Computed values

Sc2Pt4GaAl (P-3m1) | DFT (r2SCAN) | ε_2^inter(0.5 eV): 64 | ε_2^inter(0.75 eV): 46 | ε_2^inter(1 eV): 35 | ε_2^inter(1.25 eV): 17 | ε_2^inter(1.5 eV): 11 | ε_2^inter(2 eV): 14